Simulation summary

Formula; Method; Energy per unit interface area [J/m^2]
aluminum phosphide (001) with a titanium aluminide overlayer; r2SCAN meta-GGA; 0.587